{"compound": "NH3/β-Si3N4(0001) with 6.0 Cl nm⁻² and 6.0 NH nm⁻²", "system": "molecularly adsorbed at 0.67 per nm²", "method": "r²SCAN+rVV10", "remark": "not checked against measurements", "electronic adsorption energy ΔE_ads, exothermic negative [eV]": -0.19}
{"compound": "gas-phase reaction Hf(N(CH3)2)4 + cyclo[NHSiH2NHSiH2] → Hf(cyclo[NSiH2NHSiH2])(N(CH3)2)3 + HN(CH3)2", "system": "second reactant: a molecular model of a silazane ring of two Si; surface modeled: silicon nitride", "method": "PW6B95-D3(BJ)//ωB97X-D3(BJ)", "remark": "not checked against measurements; a structure keeps a stray imaginary mode", "enthalpy change from reactants to products at 298 K [kJ mol⁻¹]": -36.3}
{"compound": "bare (001) surface of C54-TiSi2", "system": "surface Si atom (bonded to Si and 4 Ti, and to Ti of the adsorbate; 0.2 Å below the adsorbate-free surface's top heavy atom; one of 2 alike) beside reacted TiCl4 (split into Cl3Ti (on Si and Ti) and Cl (on Ti)), coverage 0.64 × 10¹⁴ cm⁻²", "method": "RPBE ΔSCF on r²SCAN+rVV10 geometries", "remark": "its lab check passed, but had no case like this; the thin slab distorts; the surface is metastable, as it has a lower form; other products may be lower", "Si 2p3/2 XPS peak position on a Fermi-referenced binding-energy scale calibrated with one measured line [eV]": 98.99, "EB(Si 2p3/2) − EB(substrate Si 2p3/2) [eV]": -0.09}
{"compound": "a free-standing (11-20) film of 10 cation layers cut from wurtzite (P63mc) GaN", "system": "with 4 H2O taken up on each face per 29 Å² cell", "method": "one-shot HSE06 on r²SCAN+rVV10 orbitals and geometries", "remark": "the same calculation in r2SCAN+rVV10 missed its lab check", "γ_surf (mean of both faces, relative to the crystal and free H2O at 0 K) [J/m²]": -1.30, "mean H2O uptake energy per molecule, relative to the adsorbate-free film (negative if downhill) [eV]": -1.417}
{"compound": "H3PO4-assisted Si-O hydrolysis step in aqueous etching of SiO2 (modeled by the Si(OSiH3)3-OSiH3 cluster)", "system": "extra explicit H2O: 3, etchant: 1 mol/L, pathway: direct, no adduct", "method": "LC-ωPBE-D3(BJ)/SMD//B3LYP-D4", "remark": "this method missed its lab check", "Gibbs free energy of association of the separated reactants into the reactant complex at 25 °C [kJ mol⁻¹]": 27.4, "Gibbs energy of activation Δ‡G at 25 °C referenced to the separated reactants (Si–O bond making and breaking, 4 hydrogen transfers) [kJ mol⁻¹]": 87.7, "Gibbs free energy of the product complex relative to the separated reactants at 25 °C [kJ mol⁻¹]": 30.2}
{"compound": "a-In–Ga–Zn–O with cation ratio In:Ga:Zn = 1:3:2", "system": "Ga atom (bonded to 4 O; 2.94 Å from the defect) at interstitial H (charge -1; as H on metal; nearest metals Zn at 1.6 Å, Ga at 1.8 Å, Zn at 2.8 Å, Zn at 2.9 Å and Ga at 2.9 Å)", "method": "r2SCAN meta-GGA", "remark": "such values missed their lab check; a learned potential made the glass; usually not the lowest form at this charge", "C_Q (e²qQ/h) of ⁷¹Ga [MHz]": 15.1, "EFG asymmetry parameter η": 0.29}
{"compound": "reaction MoF6* + SiH3* → MoF5* + SiH3F* on Si-terminated hexagonal MoSi2(10-11)", "method": "RPBE//rev-vdW-DF2", "remark": "the surface itself rearranges; only an estimate, as no saddle converged; further bonds break past the saddle", "activation energy Ea (reference: reactants adsorbed separately) [eV]": 1.74}
{"compound": "EtI adsorbed on hydroxylated monoclinic ZrO2(-111), with 4.5 bridging OH per nm²", "system": "coverage 0.75 per nm², intact", "method": "RPBE-D3//r²SCAN+rVV10", "remark": "not checked against measurements", "electronic adsorption energy ΔE_ads, exothermic negative [eV]": -0.65}
{"compound": "amorphous InGaZnO4 generated with a cooling rate of 3 K/ps", "system": "O atom (bonded to 1 In and 2 Ga; 3.21 Å from the defect) at interstitial H (charge -1; as H on metal; nearest metals In at 1.9 Å, Zn at 1.9 Å, Zn at 2.5 Å, In at 3.2 Å and In at 3.3 Å)", "method": "HSE06 on r²SCAN geometries", "remark": "such values missed their lab check; a learned potential made the glass; usually not the lowest form at this charge; includes a lasting rearrangement of the glass", "¹⁷O quadrupolar coupling constant C_Q [MHz]": 2.28}
{"compound": "SnO2 (P42/mnm) doped on the Sn site at an atomic ratio Bi/(Bi+Sn) of 6.25% (1.7×10²¹ cm⁻³)", "system": "periodic neutral impurities, r2SCAN lattice of the undoped host, spin-orbit coupling neglected", "method": "HSE06 on r²SCAN geometries", "remark": "not checked against measurements; the conduction band edge is ill-defined", "dopant-induced energy shift of the lowest level arising from conduction-band-edge splitting in the majority-spin channel [eV]": -1.500, "spectral weight carried by the lowest component of the split majority-spin conduction band edge [%]": 50, "doping-induced shift of the second-lowest sublevel of the split conduction band edge (majority spin) [eV]": 0.912, "spectral weight of the second-lowest level into which the conduction band edge splits (majority spin) [%]": 48}
{"compound": "polar orthorhombic (Pca21) ZrO2 with Y on 6.25% of the cation sites and compensating vacancies on 1.56% of the O sites", "system": "(111) epitaxial film, biaxial strain of -3%, alloy modelled by one Zr30Y2O63 SQS, spatially uniform switching where the spacer layers turn polar and the polar layers turn into spacers", "method": "r²SCAN+rVV10", "remark": "this method missed its lab check; real films switch at far lower fields", "intrinsic coercive field for forward switching, from the steepest slope of the energy path [MV/cm]": 10.7, "ideal coercive field from the steepest point of the switching energy profile, backward [MV/cm]": 7.2}
{"compound": "gaseous TiF4(SMe2)⁻", "system": "doublet, anion of: (dimethyl sulfide)tetrafluorotitanium", "method": "ωB97X-D3(BJ)", "maximum Hirshfeld net spin (α − β) at any one fluorine centre": 0.04, "Hirshfeld spin population on the dimethyl sulfide ligand": 0.01}
{"compound": "germanium-doped rocksalt GaN, dopant site fraction 18.8%, compensating cation-vacancy site fraction 6.25%", "system": "cell and ions relaxed to zero stress, single Ga36Ge9N48 SQS cell", "method": "DFT-LDA", "remark": "not checked against measurements", "lattice constant a [Å]": 4.177}
{"compound": "the gas-phase reaction HfMe4 + HF → HfMe3F + CH4", "method": "ωB97M-V//PBE0-D3(BJ)", "reaction enthalpy change, ΔH_rxn (298 K) [kJ mol⁻¹]": -237.4, "Gibbs free energy of reaction at 298 K and 1 bar [kJ mol⁻¹]": -237, "Gibbs free energy of reaction at 500 K and 1 bar [kJ mol⁻¹]": -237, "Gibbs free energy of reaction at 700 K and 1 bar [kJ mol⁻¹]": -236}
{"compound": "aqueous reaction H3PO4 + Ga(OH)2(OGaF2(H2O))(H2O) → P(O)(OH)2(OGaF2(H2O)) + Ga(OH)3(H2O)", "system": "1 M in pure H2O, no dissociation, no explicit solvent waters", "method": "ωB97M-V/C-PCM//B3LYP-D4", "remark": "checked against only a few measurements", "free-energy change ΔG from reactants to products at 25 °C [kJ mol⁻¹]": 12.0}
{"compound": "4H-SiC (P63mc) with P on 2.08% of the C sites (1.0×10²¹ cm⁻³)", "system": "periodic array of neutral dopants, site beside 4 Si (hexagonal), at the undoped r2SCAN lattice, site symmetry 3m", "method": "r2SCAN meta-GGA", "remark": "the same calculation in HSE06 missed its lab check; another form is close in energy, and other methods may prefer it", "spin–orbit coupling (SOC) correction to the optical mass for rigid-band filling of the pure host to the same electron density [%]": 0.0}
{"compound": "the gas-phase ion-pair formation e⁻ + SiF2(NCO) → SiF2⁺ + NCO⁻ + e⁻", "method": "r²SCAN-D4//ωB97X-D3(BJ)", "remark": "not checked against measurements", "thermodynamic energy threshold E_thr at 0 K [eV]": 10.33}
{"compound": "reaction Rh(Me-amd)(CO)2* → Rh(Me-amd)(CO)* + CO* on Si-terminated MnP-type RhSi(011) (axes b < a < c)", "system": "Me-amd: N,N'-dimethylacetamidinate", "method": "rev-vdW-DF2", "remark": "this method missed its lab check; the saddle has no imaginary mode on a rigid slab", "transition-state energy relative to the adsorbed reactant [eV]": 0.77, "transition-state level on the energy profile, with the gas-phase reactant as zero [eV]": -2.85}
{"compound": "SiH2(OH)–OSiH3 + F⁻ reaction in water (Si–O cleavage, cluster model of HSQ)", "system": "3 added explicit waters, c(etchant) = 1 mol/L, along the associative path", "method": "ωB97M-V/SMD//B3LYP-D4", "remark": "this method missed its lab check", "Gibbs free energy of association of the separated reactants into the reactant complex at 25 °C [kJ mol⁻¹]": 24.7, "relative Gibbs energy of TS1 (Si-F formation, 25 °C, separated reactants taken as zero) [kJ mol⁻¹]": 44.4, "Gibbs free energy change for forming the intermediate adduct from the separated reactants at 25 °C [kJ mol⁻¹]": 21.6, "Gibbs free energy of the product complex relative to the separated reactants at 25 °C [kJ mol⁻¹]": 37.6}
{"compound": "reaction MoH(Cp)* → MoH* + (Cp)* on Mo(321)", "method": "harmonic transition-state theory on rev-vdW-DF2", "remark": "this method missed its lab check on barriers; only an estimate, as no saddle converged", "200 °C forward rate constant, log10(k/s⁻¹)": -1.5, "300 °C forward rate constant, log10(k/s⁻¹)": 1.1, "400 °C forward rate constant, log10(k/s⁻¹)": 2.8, "300 °C reverse rate constant per site at unit coverages, log10(k/s⁻¹)": -0.2}
{"compound": "gaseous sulfur tetrafluoride (SF4)", "system": "S atom (bonded to 4 F), isolated gas-phase molecule", "method": "HSE06 ΔSCF on r²SCAN+rVV10 geometries", "binding energy Eb of the sulfur 2p3/2 level with respect to the vacuum level on a scale anchored to one measured peak [eV]": 177.76, "S 2p3/2 CLS relative to S coordinated to 2 H in an isolated H2S molecule [eV]": 7.56}
{"compound": "HfO2(-111) (monoclinic, hydroxylated, 2.3 terminal OH nm⁻² + 2.3 bridging OH nm⁻²)", "system": "C atom (bonded to 2 O and C, and to O of the surface) of intact adsorbed CF3COOH, coverage 0.76 × 10¹⁴ cm⁻²", "method": "HSE06 ΔSCF on r²SCAN+rVV10 geometries", "remark": "not checked against measurements; at best metastable, as a reacted form is lower; a bond of the surface opens", "ΔEB(C 1s) relative to C coordinated by 2 O and one C in CF3COOH gas [eV]": -1.94}
{"compound": "gaseous WO2Br", "system": "name: bromodioxotungsten", "method": "ωB97M-V without VV10//ωB97X-D3(BJ)", "remark": "not checked against measurements", "electronic contribution to the mean static polarizability [Å^3]": 9.62}
{"compound": "densified SiO2 glass", "system": "reaction Si-O + H2O → Si-OH + H-O of one molecule with one Si-O bond, attack on the Si of an SiO4 unit at one 1.65 Å bond chosen for a low saddle point, leaving O shared by 2 Si with a bridging angle of 123°", "method": "r²SCAN on r²SCAN+rVV10 geometries", "remark": "the same calculation in r2SCAN+rVV10 missed its lab check on reaction energies; the glass is a bond-switching model", "E(product) − E(empty glass) − E(free molecule) [eV]": -0.69}